Simulation summary

Within ωB97X-D3(BJ), gaseous BCl3(OH2) (name: aquatrichloroboron) is found to have a ∠(Cl–B–O)_max of 104 °.